DFT results

When orthorhombic Ni2TaTi3 (space group Fmm2, no. 42) is calculated with EAM (force field), the modulus of rigidity (Hill average) is 34.89 GPa, the E_Hill is 96.61 GPa, the Poisson's ratio from the Hill-averaged bulk and shear moduli is 0.385, the vL (polycrystal) is 4.824 km s⁻¹, the transverse wave speed cT in a polycrystalline solid is 2.090 km s⁻¹ and the Debye temperature from elastic constants is 283.0 K.